Simulation summary

According to r2SCAN+rVV10, orthorhombic KTe<sub>5</sub>TiU (Pmma, No. 51) has an average QTAIM charge of K of 0.85 e, an average QTAIM charge of U of 1.68 e, an average QTAIM charge of Ti of 1.42 e and an average QTAIM charge of Te of -0.79 e.
According to r²SCAN, orthorhombic CaCuLuSe<sub>3</sub> (Cmcm, No. 63) has an average QTAIM charge of Ca of 1.53 e, an average QTAIM charge of Lu of 1.90 e, an average QTAIM charge of Cu of 0.27 e and an average QTAIM charge of Se of -1.24 e.